{"compound": "pristine anatase TiO2(101)", "system": "ordered monolayer of the phosphonic acid C6H6F9O3P (R-PO(OH)2 → RPO3H* + H*, R = 1H,1H,2H,2H-perfluorohexyl, H* on a surface anion)", "method": "BEEF-vdW on rev-vdW-DF2 geometries", "remark": "not checked against measurements; a small difference, which magnifies errors", "grafting energy per additional molecule between grafting densities of 2.07 and 2.58 nm⁻² (negative = favourable) [eV]": -2.3, "grafting energy per additional molecule between grafting densities of 2.58 and 3.45 nm⁻² (negative = favourable) [eV]": -2.5}
{"compound": "unmodified ruthenium (0001)", "system": "ordered monolayer of the carboxylic acid C7H5F9O2 (R-COOH → RCOO* + ½ H2, R = 1H,1H,2H,2H-perfluorohexyl)", "method": "r2SCAN+rVV10 on rev-vdW-DF2 geometries", "remark": "not checked against measurements; a small difference, which magnifies errors", "grafting energy per additional molecule between grafting densities of 2.27 and 2.65 nm⁻² (negative = favourable) [eV]": -2.2, "grafting energy per additional molecule between grafting densities of 2.65 and 3.17 nm⁻² (negative = favourable) [eV]": -2.0}
{"compound": "adsorbate-free GaN(10-10)", "system": "ordered monolayer of the thiol C11H25NS (R-SH → RS* + H*, R = 11-aminoundecyl, H* on a surface anion)", "method": "r2SCAN+rVV10 on rev-vdW-DF2 geometries", "remark": "not checked against measurements; a small difference, which magnifies errors", "grafting energy per additional molecule between grafting densities of 2.43 and 3.04 nm⁻² (negative = favourable) [eV]": -4.1, "grafting energy per additional molecule between grafting densities of 3.04 and 4.06 nm⁻² (negative = favourable) [eV]": -4.0}
{"compound": "unmodified copper (100)", "system": "ordered monolayer of the alkyne C12H5F17 (R-C≡CH → RCC* + ½ H2, R = 1H,1H,2H,2H-perfluorodecyl)", "method": "rev-vdW-DF2", "remark": "not checked against measurements; a small difference, which magnifies errors", "grafting energy per additional molecule between grafting densities of 2.25 and 2.63 nm⁻² (negative = favourable) [eV]": -2.3, "grafting energy per additional molecule between grafting densities of 2.63 and 3.16 nm⁻² (negative = favourable) [eV]": -1.5}
{"compound": "unmodified palladium (111)", "system": "ordered monolayer of the phosphonic acid C8H19O3P (R-PO(OH)2 → RPO3H* + ½ H2, R = octyl)", "method": "r2SCAN+rVV10 on rev-vdW-DF2 geometries", "remark": "not checked against measurements; r2SCAN+rVV10's magnetism here may be an artefact; a small difference, which magnifies errors", "grafting energy per additional molecule between grafting densities of 4.36 and 5.09 nm⁻² (negative = favourable) [eV]": -1.2}
{"compound": "bare Co(0001)", "system": "ordered monolayer of the carboxylic acid C8H8O2 (R-COOH → RCOO* + ½ H2, R = benzyl)", "method": "optB88-vdW on rev-vdW-DF2 geometries", "remark": "not checked against measurements; a small difference, which magnifies errors", "grafting energy per additional molecule between grafting densities of 3.17 and 3.81 nm⁻² (negative = favourable) [eV]": -2.2, "grafting energy per additional molecule between grafting densities of 3.81 and 4.76 nm⁻² (negative = favourable) [eV]": -1.3}
{"compound": "adsorbate-free NiAl(110)", "system": "ordered monolayer of the thiol C18H38S (R-SH → RS* + ½ H2, R = octadecyl)", "method": "BEEF-vdW on rev-vdW-DF2 geometries", "remark": "not checked against measurements; a small difference, which magnifies errors", "grafting energy per additional molecule between grafting densities of 3.46 and 4.33 nm⁻² (negative = favourable) [eV]": -2.4}
{"compound": "unmodified silver (111)", "system": "ordered monolayer of the phosphonic acid C10H6F17O3P (R-PO(OH)2 → RPO3* + H2, R = 1H,1H,2H,2H-perfluorodecyl)", "method": "BEEF-vdW on rev-vdW-DF2 geometries", "remark": "not checked against measurements; a small difference, which magnifies errors", "grafting energy per additional molecule between grafting densities of 2.32 and 2.78 nm⁻² (negative = favourable) [eV]": -0.9, "grafting energy per additional molecule between grafting densities of 2.78 and 3.47 nm⁻² (negative = favourable) [eV]": -1.3}